Within r2SCAN, a (133)-oriented surface of orthorhombic Au10 Sr1 Zn2 (No. 69) is found to have a work function Φ of 4.5 eV.

Within DD-r2SCANH with spin-orbit coupling, orthorhombic N4 Si1 Sn1 Zn2 (No. 31) is found to have a theoretical VBM–CBM gap of 3.0 eV.